According to r2SCAN+rVV10//rev-vdW-DF2, HCN* → CH* + N* on Pt(111) (remark: the same calculation in rev-vdW-DF2 missed its lab check) has an activation energy (E_a) relative to the adsorbed reactant state of 1.33 eV and a saddle-point energy with respect to the gaseous reactant of -0.03 eV.

At the optB88-vdW//rev-vdW-DF2 level, the reaction Hf(N(CH3)2)Cp(NH)* → Hf(HN(CH3)2)CpN* on Hf/N-terminated HfN(100) (remark: the same calculation in rev-vdW-DF2 missed its lab check) shows an activation energy (E_a) relative to the adsorbed reactant state of 2.84 eV.

At the r2SCAN on HSE06 geometries level, the P_N-Li_Ga complex in GaN (charge -1, spin 1/2, about C3v symmetry, nucleus: Ga with 4 N at 1.89 to 1.97 Å, 3.62 Å from the atom with the most spin, mean of 6 alike) (remark: the isotropic part lacks core polarization; in a test radical the isotropic part was over 25% off the all-electron value) shows an isotropic hf interaction constant a of ⁶⁹Ga of -16.4 MHz and a ⁶⁹Ga anisotropic hyperfine parameter b (A∥ = a + 2b) of 0.32 MHz.

According to HSE06, the oxygen vacancy complexed with 2 H in the vicinity of the interface of amorphous Al2O3 with bixbyite-type In2O3(001) (0.1 Å into the amorphous Al2O3 from interface 1) (remark: one site in one model; includes a wider rearrangement of the stack; the passivant doesn't stay bonded at the defect; the defect moves or rebonds away from this site; an unsure charge correction; not checked against measurements) has a binding energy (positive if bound) relative to 2 separate atoms of interstitial H 4.9 Å into the amorphous Al2O3 (Fermi level at the CBM of bixbyite In2O3) of 0.81 eV.

According to CCSD(T)//ωB97X-D3(BJ), the gas-phase dissociative ionization e⁻ + TiCl3(NMe2) → TiCl2(NMe2)⁺ + Cl + 2 e⁻ (remark: not checked against measurements; some of this molecule's thresholds have a large triples correction) has an E_th (thermochemical, 0 K) of 11.75 eV.

According to r2SCAN, Na on Si's site in Si2CN4 (Aea2) has an unpaired electron number in the q = +3 state of 0.0, an unpaired electron number in the q = 0 state of 1, an unpaired electron number in the q = -1 state of 0.0, an unpaired electron number in the q = -2 state of 1, an unpaired electron number in the q = -3 state of 0.0 and a μ_Na in the PAW sphere at defect charge state q = 0 of 0.00 μB.

According to rev-vdW-DF2, CH3OH* → CH3O* + H* on Ru(0001) with 1.3 hfac ligands per nm² preadsorbed (1.59 nm² cell, hfac: hexafluoroacetylacetonate) (remark: not checked against measurements) has a reaction energy E_rxn, non-interacting separate adsorbates of -0.46 eV.

At the DD-PBE0 on HSE06 geometries level, the V_N-Si_Al complex in AlN (charge +1, spin 1/2, about Cs symmetry, nucleus: Al with 4 N at 1.87 to 1.92 Å, 3.09 Å from the atom with the most spin, mean of 2 alike) (remark: the isotropic part lacks core polarization) shows an isotropic hyperfine parameter a for ²⁷Al of 12.2 MHz and an axial part b of the aluminum-27 hyperfine interaction (A∥ = A_iso + 2b) of 1.14 MHz.